crystal  symmetry  case  theory  result
TcSrO3  Pnma, orthorhombic  -  r2SCAN meta-GGA  ρ 6.27 g cm⁻³; signed distance to the hull of all other phases (positive above) -61 meV per atom; energy of cohesion 5.74 eV per atom
SnCoHf  P-62c, hexagonal  no spin  r2SCAN meta-GGA  ρ 11.55 g cm⁻³; energy of cohesion 5.14 eV per atom; density of states at the Fermi energy 0.459 per eV per atom